First-principles data

With r2SCAN+rVV10, we obtain for the reaction [C4H9S]* + WOCl4 → Cl* + [C4H9S]WOCl3 at a full inhibitor layer of butanethiol (bound by BuSH → C4H9S* + ½ H2; 6.1 per nm²) on bare W(110) (1.48 nm² cell) (remark: not checked against measurements) a ΔE$_{rxn}$ (separated reactants → adsorbed products) of 0.27 eV and a ΔE$_{rxn}$ (separated reactants → separated products) of 1.30 eV.

Calculations on the reaction [C6H4FN]H* + Hf(NMe2)4 → [C6H4FN]Hf(NMe2)3* + HNMe2 (Hf(NMe2)4 = tetrakis(dimethylamido)hafnium) at a full inhibitor layer of FC6H4NH2 (bound by FC6H4NH2 + OH* → C6H5NF* + H2O; 3.3 per nm²) on amorphous HfO$_2$ surface bearing 6.7 OH groups per nm² (surface cell area 1.19 nm², p = 10 Pa) with transition-state theory on r2SCAN+rVV10 (remark: not checked against measurements; an unconfirmed saddle; one patch of a glass that a learned potential made; other bonds change too; with estimated vibrations) yield a log₁₀ of the net reaction rate per surface site (s⁻¹) at 150 °C, side reactions ignored of -12.1, a log₁₀ of the net reaction rate per surface site (s⁻¹) at 250 °C, side reactions ignored of -11.2 and a log₁₀ of the net reaction rate per surface site (s⁻¹) at 350 °C, side reactions ignored of -10.6.

With transition-state theory on optB88-vdW//r2SCAN+rVV10, we obtain for the reaction CoCp2 → C10H9Co* + H* (by C-H scission, with the H going to the surface's N; CoCp2 = bis(cyclopentadienyl)cobalt) on bare TiN(100) (1.16 nm² cell, gas at 10 Pa) (remark: r2SCAN+rVV10 missed its lab check on sticking probabilities; with estimated vibrations) a lg(k/s⁻¹) for the reaction starting from the adsorbed state, 250 °C of 1.6.

With rev-vdW-DF2//r2SCAN+rVV10, we obtain for the reaction [C5H14NSi]* + TiBr4 → Br* + [C5H14NSi]TiBr3* at a full inhibitor layer of (dimethylamino)trimethylsilane (bound by SiMe3(NMe2) → SiC5H14N* + ½ H2; 1.9 per nm²) on bare ruthenium(0001) (A = 1.57 nm² per cell) (remark: not checked against measurements; from a constrained structure, not a true saddle; the top may be a constrained point on the way into the layer) an energy of the transition state with respect to the separated reactants of -0.54 eV.

Calculations on the reaction CoCp(CO)2 → Co(C5H5)(CO)* + CO* (CoCp(CO)2 = dicarbonyl(cyclopentadienyl)cobalt) on bare copper(111) (surface cell area 0.88 nm², p = 10 Pa) with transition-state theory on r2SCAN+rVV10 (remark: this method missed its lab check on sticking probabilities; a structure isn't fully relaxed) yield an Arrhenius activation energy E$_a$ with the adsorbed state as initial state, T = 250 °C of 0.26 eV, a log10(ν / s⁻¹) of the reaction out of the adsorbed state at 250 °C of 13.1, a lg(k/s⁻¹) for the reaction starting from the adsorbed state, 250 °C of 10.6, a common logarithm of the rate coefficient for the reverse process (per second) at 250 °C of 8.1 and a log10 of the one-way (forward) rate per site in s⁻¹ at 250 °C, with no reverse reaction of 4.2.

With transition-state theory on rev-vdW-DF2//r2SCAN+rVV10, we obtain for the reaction O-[C3H9Si]* + AlHMe2 → O-AlHMe* + [C3H9Si]Me (AlHMe2 = hydridodimethylaluminium) at a full inhibitor layer of (dimethylamino)trimethylsilane (bound by SiMe3(NMe2) + H* → SiC3H9* + C2H7N; 2.8 per nm²), less one molecule per cell, on amorphous SiO$_2$ surface bearing 4.1 OH groups per nm² (surface cell area 1.45 nm², p = 10 Pa) (remark: not checked against measurements; one patch of a glass that a learned potential made; the slab has a lower form; with estimated vibrations) a log₁₀ of the net reaction rate per surface site (s⁻¹) at 150 °C, side reactions ignored of -12.1, a log₁₀ of the net reaction rate per surface site (s⁻¹) at 250 °C, side reactions ignored of -10.1 and a log₁₀ of the net reaction rate per surface site (s⁻¹) at 350 °C, side reactions ignored of -8.7.

Calculations on the reaction [C4H9S]* + MoO2Cl2 → Cl* + [C4H9S]MoO2Cl at a full inhibitor layer of butanethiol (bound by BuSH + OH* → C4H9S* + H2O; 5.8 per nm²) on (0001)-oriented hexagonal La$_2$O$_3$ with a hydroxyl-terminated surface carrying 10.0 OH sites per nm² (surface cell area 1.20 nm², p = 10 Pa) with transition-state theory on rev-vdW-DF2//r2SCAN+rVV10 (remark: not checked against measurements; from a constrained structure, not a true saddle; the constraint may raise the top; the slab has a lower form; the surface has many forms, and lower ones may exist; with estimated vibrations) yield an Arrhenius activation energy E$_a$ with the adsorbed state as initial state, T = 400 °C of 1.55 eV, a lg(k/s⁻¹) for the reaction starting from the adsorbed state, 400 °C of -0.4 and a base-10 logarithm of the reactive sticking coefficient, 400 °C of -16.0.